Calculated properties

formula	space group	system	functional	result	measured
hexagonal Er₃Co₈Sn₄	P6₃mc	-	PBE	E_f -0.3 eV per atom	-
wurtzite MgTe	P63mc	+4.5% biaxial strain in the (10-10) plane	GW (G₀W₀@PBE)	calculated direct band gap 3.136 eV	unstrained MgTe (β, wurtzite, P63mc): band gap = 3.49 eV (direct)